orthorhombic Pt₂LaSr (space group Amm2) was studied in r²SCAN, where its cell volume per atom equals 26 A^3/atom.
Ba3Al2N4 (space group C2/c) was studied in r²SCAN, where its electron density-of-states effective mass equals 1.3 m₀, its effective density of states at the conduction band edge at 300 K equals 3.5e+19 cm⁻³, its energy separation to the next conduction band equals 0.26 eV, its hole effective mass equals 1.7 m₀, its density of states effective mass of holes equals 4.6 m₀ and its effective DOS Nv (T = 300 K) equals 2.4e+20 cm⁻³.
tetragonal Ba₂NF (space group I4₁/amd) was studied in r²SCAN, where its Eg (r2SCAN, no SOC) equals 0.54 eV.
Within r²SCAN, Hf6RhGa2 (space group P-62m) is found to have a n(Ga 4p) per atom summed over filled states of 2.5 and a band center ε_4p − EF of occupied Ga states of -2.37 eV.
Within HSE06, monoclinic PaSc₂Rb₃S₆ (space group C2/m) is found to have a calculated electronic band gap of 0.0 eV.
Dy2Mn3Cu9P7 (space group P-6) was studied in r²SCAN, where its Dy 5d PDOS at EF (states/eV/Dy atom) equals 0.11, its Mn 3d PDOS at EF (states/eV/Mn atom) equals 0.095, its Cu 3d PDOS at EF (states/eV/Cu atom) equals 0.025 and its P 3p PDOS at EF (states/eV/P atom) equals 0.066.
Within r²SCAN, trigonal Am₆MnGe₂S₁₄ (space group P3) is found to have a local magnetic moment on Mn of 3.65 μB.
Within r²SCAN, KNO3 phase IV (space group Pnma) is found to have a ⟨q_Bader⟩(K) of 0.89 e, a ⟨q_Bader⟩(N) of 0.88 e and a ⟨q_Bader⟩(O) of -0.59 e.